DFT results

Task: estimate the DFT-PBEsol result for TiGeO₄ [Cmmm] (uniaxial strain ε = -0.75% along [001]).
Answer: computed E_g 1.24 eV

Q: What does hybrid DFT (HSE06) give for IrRbS₂ [P-3m1] (remark: doubtful: it includes the strain energy of another functional's geometry)?
A: The enthalpy of formation is -0.83 eV/atom.

Task: estimate the r²SCAN+D3(BJ) result for GaAl₃TeSe₂S [Pm].
Answer: directional harmonic mean hole mass ⟨1/m_h*⟩⁻¹ 0.500 m_0, ω_max(Γ) of the simulation cell 454.5 cm⁻¹ and Ga₄TeSe₂S–Al₄TeSe₂S mixing energy (Pm endmembers as reference) -18.03 meV/atom

Task: estimate the DFT-PBEsol result for GaIn₃P₃Sb [R3m] (uniaxial strain ε = -3% along [1-100]).
Answer: strain energy 6.361 meV/atom and tension-positive uniaxial stress -2.564 GPa